## In4BiTe2 [I41/amd], Sb substituting for Bi, 1 in 4
PET-OMAD-S (machine-learned potential) results
substitution energy: -0.03 eV

## La3YGa4 [P4/mmm], neutral Y vacancy, 32-atom cell, from the pure elements
GGA-PBEsol results
defect formation energy: 2.08 eV

## CoNi3Cu4 [Cmm2], point defect v_Co×, 32-atom simulation cell
BEEF-vdW results
density of states within about 0.4 eV of the Fermi level: 1.031 states/eV per atom
spin polarisation near the Fermi level: -49.31 %
net spin moment of the cell: 8.805 μB
largest spin moment on one atom: 1.688 μB

## muriate of potash (KCl), point defect v_K×, 32-atom simulation cell
r²SCAN results
calculated widest gap near the Fermi level: 5.897 eV
calculated gap between filled and empty levels: 0.000 eV
experiment: undoped KCl (rocksalt, Fm-3m): band gap = 8.4 eV

## MoFePtNi [I-4m2]
MACE-MPA-0 (machine-learned potential) results
shear modulus (Hill average): 104.0 GPa
Young's modulus (Hill average): 272.2 GPa
elastic constant C11: 301.7 GPa
elastic constant C12: 199.8 GPa
elastic constant C13: 183.0 GPa
elastic constant C33: 422.6 GPa

## lautite (CuAsS) [Pnma], Sn substituting for As, 1 in 16
GGA-PBEsol results
density of states within about 0.4 eV of the Fermi level: 0.154 states/eV per atom

## TaMoSi [P-62m], Re substituting for Mo, 1 in 9
r²SCAN results
density of states within about 0.4 eV of the Fermi level: 0.297 states/eV per atom

## Y2RhSn [P2_1/m]
HISS results
calculated band gap: 0.00 eV

## ScMnFe4 [F-43m]
GGA-PBEsol results
density of states within about 0.4 eV of the Fermi level: 1.039 states/eV per atom
spin polarisation near the Fermi level: 29.26 %
shear modulus (Hill average): 84.71 GPa
Young's modulus (Hill average): 218.6 GPa
elastic constant C11: 266.7 GPa
elastic constant C12: 126.9 GPa

## NiPt [P2/m]
r²SCAN results
lattice constant a: 6.487 Å
lattice constant b: 2.698 Å
lattice constant c: 9.055 Å
density: 15.96 g/cm³
mean distance to the nearest neighbour: 2.571 Å
β of the conventional cell: 91.49 °

## LaPbO2Cl [P21/m], (001) surface, 15.8 Å film
GGA-PBEsol results
electron affinity: 2.07 eV

## YBiSe [P4/nmm]
MACE-MPA-0 (machine-learned potential) results
remark: without LO-TO splitting
top optical phonon: 164 cm⁻¹

## TiMoCo6Al4 [I4/mmm]
PET-OMat-S (machine-learned potential) results
shear modulus (Hill average): 93.51 GPa
Young's modulus (Hill average): 239.8 GPa
highest zone-centre vibration of the computed cell: 395.4 cm⁻¹
energy of mixing from MoCo3Al2 and TiCo3Al2 in the P4/mmm structure: 25.49 meV/atom
Poisson's ratio (Hill average): 0.282
longitudinal speed of sound in a polycrystal: 6.667 km/s

## V4N2PAs [P-6m2], (11-20)-oriented surface, 6.0 Å thick layer
optB88-vdW results
remark: doubtful: it includes the strain energy of another functional's geometry
surface energy: 1.84 J/m²

## WRu3Al2, film with its surfaces parallel to the (110) planes, slab thickness ca. 8 Å, Miller indices {110} in the underlying cubic lattice, Ga substitution at the outermost Al positions
GGA-PBEsol results
mean distance to the nearest neighbour: 2.552 Å
height between the outermost atoms: 6.703 Å
distance from a replaced site to the nearest atom of the rest of the film: 2.613 Å

## La2Pd4Zn3In [P-4m2], point defect La_Pd× (site 2 of 3), 30-atom simulation cell
HSEsol results
density of states within about 0.4 eV of the Fermi level: 0.538 states/eV per atom